HSE06 run on NaGaBr₄ [#62], Te on the Br site (Te_Br) (site 1 of 3), site fraction 1/16 finished: cell parameter a = 14.15 Å, b lattice parameter = 7.637 Å, cell length c = 7.844 Å, d_avg (doped site to nearest atom) = 2.551 Å, relative change in volume per atom = 0.866 %
MEAM (force field) run on Fe₃Co₂Ni₇ [#5] finished: bulk modulus B0 = 196 GPa
PET-OMat-S (machine-learned potential) run on Hf₂NiSi₂ [#127] finished: formation energy from the elements = -0.77 eV/atom
HISS run on KNa₂ScI₆ [#146] finished: calculated largest gap near EF = 4.193 eV, calculated energy separation between the highest filled and lowest empty states = 4.193 eV
HSE06 run on La₂Pt₄ZnGa₃ [#115], neutral vacant Pt site (Vac_Pt) (site 3 of 3), 30-atom supercell, elemental reference states (remark: doubtful: it includes the strain energy of another functional's geometry) finished: E_f = 2.38 eV
PBEsol run on Sc17TiC12 [C2] finished: cell parameter a = 9.817 Å, b lattice parameter = 5.640 Å, cell length c = 15.88 Å
PET-OMat-S (machine-learned potential) run on (101̄0) TiPt₂Ga surface [#194], 3.6 Å thick film finished: specific surface energy = 2.02 J m-2
HSE06 run on Rb₃RhCl₂F₄ [#12] finished: calculated Eg = 3.85 eV
PBEsol run on YAgS₂ [#10] finished: hole eff. mass (directional harmonic avg.) = 0.413 m_0, Voigt–Reuss–Hill shear modulus = 22.99 GPa, isotropic Young's modulus in the Voigt–Reuss–Hill (VRH) scheme = 61.39 GPa, νH = 0.335, longitudinal sound velocity vl (polycrystalline) = 4.368 km s⁻¹
PBEsol run on ZrTa₂WC₄, (112̄0)-cut slab, thickness ≈ 8 Å, Hf substituted for the outermost Ta finished: density of states N(E) averaged over approximately EF ± 0.2 eV = 0.403 states/eV per atom
HISS run on NbNi₂Sn [#225], neutral antisite Sn on the Nb sublattice (Sn_Nb), 32-atom supercell (remark: doubtful) finished: density of states N(E) averaged over approximately EF ± 0.4 eV = 0.325 states/eV per atom
HISS run on Zr₄CO [#30], neutral vacant Zr site (Vac_Zr) (next to 2 C and 1 O), 24-atom supercell finished: density of states N(E) averaged over approximately EF ± 0.4 eV = 0.450 states/eV per atom
r2SCAN run on Pd₅Se₄ [#14], S on the Se site (S_Se) (site 1 of 2), site fraction 1/16 finished: cell parameter a = 6.660 Å, b lattice parameter = 4.625 Å, cell length c = 11.18 Å, ⟨d⟩ from the doped site to its 4 NNs = 2.401 Å, relative change in volume per atom = -0.706 %
rMS-RPBEl run on In6NPAs4 [Pm], Se substituting for As (site 2 of 4), 1 in 8 finished: calculated energy separation between the highest filled and lowest empty states = 0.000 eV
MS-PBEl run on GaTaO4 [C2/m], (110) surface, 3.6 Å film (remark: doubtful: it includes the strain energy of another functional's geometry) finished: specific surface energy = 0.56 J m-2
r2SCAN+rVV10 run on Li₂BaMnV₂O₈ [#147], neutral vacant Li site (Va_Li), 42-atom supercell finished: total magnetic moment per cell = 14 Bohr magnetons, maximum site-projected spin moment = 3.954 Bohr magnetons